DFT results

At the optB86b-vdW level, Sn2OS (P4/nmm) shows a formation energy from the elements of -0.9 eV atom⁻¹.